Simulation summary

| Compound | Space group | Case | experimental value | Method | Result |
|---|---|---|---|---|---|
| scandium orthotantalate | No. 109 | - | - | DFT (PBEsol) | formation energy from the elements -3.24 eV/atom |
| barium tin tetrafluoride | No. 129 | - | - | r2SCAN with independent particles and HSE06's gap | electronic contribution to the relative permittivity at the independent-particle level 3.02; Abbe value 24.1; spread in the absorption edge across light polarizations 0.59 eV; theoretical maximum solar cell efficiency for a film 500 nm thick 0.0 %; optical absorption coefficient α at 589 nm 0.00 per μm |
| YNi₃H (yttrium nickel hydride) | No. 194 | - | - | DFT (r2SCAN) | formation energy from the elements -0.29 eV/atom |
| VMoP2 | P-6m2 | - | - | DFT (r2SCAN) | r2SCAN electron-phonon resistivity at room temperature in the lowest-resistivity direction 13.74 micro-ohm cm; r2SCAN electrical resistivity anisotropy ratio (max/min) 1.54; phonon-limited resistivity at 77 K from the Ziman formula (r2SCAN) 1.33 micro-ohm cm; phonon-limited (1/ρ)(dρ/dT) at room temperature 0.42 % per K; r2SCAN Drude scattering time τ at room temperature 14.7 fs; ħω_p (r²SCAN) 4.31 eV |
| I4 In4 Sn1 Te1 | No. 79 | - | - | r2SCAN+rVV10 | electron effective mass m* 0.36 m0 |
| paraelectric LiNbO3 | R-3c | - | LiNbO3 (R3c): size of the birefringence 0.0919 (single crystal, at 600 nm), refractive index 2.2 (at 1550 nm) | HSE06, of the electrons alone, at long wavelengths | refractive index anisotropy (Δn) 0.095; refr. index 2.276 |
| RbSrBiO₃ (rubidium strontium bismuth oxide) | No. 143 | - | - | DFT (r2SCAN) | formation energy from the elements -1.99 eV/atom |
| Sc₃CdN (scandium cadmium nitride) | No. 221 | - | - | r2SCAN+rVV10 | energy above the convex hull of competing phases -100 meV/atom; DOS(EF) 0.15 per eV per atom |
| Y2Ni2Sn | Immm | - | - | DFT (r2SCAN) | lowest Drude plasma frequency in any crystal direction 2.91 eV; maximum plasma frequency over all directions 4.02 eV; √⟨v_F²⟩ 3.85 10⁵ m/s; resistivity–mean free path product 16.0 10⁻¹⁶ Ω m²; product of bulk resistivity and mean free path along the most favourable axis 13.8 10⁻¹⁶ Ω m²; product of bulk resistivity and mean free path along the least favourable axis 22.2 10⁻¹⁶ Ω m² |
| KOs₂O₆ (potassium osmium oxide) | No. 2 | - | - | DFT (r2SCAN) | principal plasma energy ratio ħω_p,mid/ħω_p,max 0.75; ⟨ε2^inter⟩ (λ = 800–2500 nm) 21.2; average C_abs/V of a small sphere in water (λ = 700–1350 nm) 11.6 μm² per μm³; average C_abs/V of a small sphere in water (λ = 400–700 nm) 25.2 μm² per μm³ |
| Hg2Cd | I4/mmm | - | - | r2SCAN+rVV10, from the optical spectrum | intraband plasma frequency 7.91 eV |
| Li1 S2 Sb1 | No. 13 | - | - | DFT (r2SCAN) | volume per atom 22.1 Å³ per atom |
| RbPt₂B (rubidium platinum boride) | No. 123 | wavelength: 633, thickness: 10 | - | DFT (PBEsol) | minimum plasma energy over polarizations 1.05 eV; R(633 nm) 34 %; localized surface plasmon resonance quality factor −ε1/ε2 at 633 nm 0.00; CIE 1976 lightness (L*) 66; CIELAB a* 1; CIE b* -4 |
| B1 Co2 P1 Sr1 | No. 107 | - | - | r2SCAN+rVV10 | net magnetization 0.00 Bohr magnetons per atom |
| Cs₃LiAg₂Te₃ (cesium lithium silver telluride) | No. 63 | - | - | r2SCAN+rVV10 | net magnetization 0.00 Bohr magnetons per atom |
| Ra5Ba3Te8I8 | Cm | gap: HSE06, wavelength: 589, thickness: 500 | - | DFT (r2SCAN) | calculated Kane energy parameter of the lowest vertical band-to-band transition 0.58 eV |
| RbTaMoO₆ (rubidium tantalum molybdenum oxide) | No. 5 | - | - | DFT (r2SCAN) | net magnetization 0.00 Bohr magnetons per atom |
| ZrCrB4 | Cmmm | - | - | DFT-LDA | TDDFT absorption depth at 30.4 nm 12.2 nm; TDDFT absorption depth at 58.4 nm 8.1 nm; TDDFT reflectance at 30.4 nm 2.95 %; TDDFT reflectance at 58.4 nm 31.3 % |
| Li₇Ag₂As₃ (lithium silver arsenide) | No. 44 | - | - | the Wannier-Mott model (on r2SCAN's masses and permittivity) | Wannier-Mott exciton radius 78.4 Å; Wannier–Mott exciton Rydberg energy Ry* 0.008 eV |
| SrZrN₂ (strontium zirconium nitride) | No. 186 | spin-restricted | - | r2SCAN+rVV10 | formation energy from the elements -1.52 eV/atom |
| silver gallium ditelluride | No. 122 | - | - | r2SCAN+rVV10 | net magnetization 0.00 Bohr magnetons per atom |
| NaTl₂Bi intermetallic | No. 225 | wavelength: 300, thickness: 10 | - | DFT (PBEsol) | minimum plasma energy over polarizations 2.10 eV; principal plasma energy ratio ħω_p,mid/ħω_p,max 1; R(300 nm) 76 %; localized surface plasmon resonance quality factor −ε1/ε2 at 300 nm 1.97; CIE 1976 lightness (L*) 85; CIELAB a* -2 |
| SrCaSi | P4/nmm | - | - | hybrid DFT (HSE06) | calculated min. direct gap 0.94 eV |
| ScAl₂B₄ (scandium aluminum boride) | No. 71 | - | - | DFT (r2SCAN) | logarithmic average phonon frequency ω_log in r2SCAN 52.5 meV; twice the first moment of the Eliashberg function α²F(ω) in r2SCAN 653 meV² |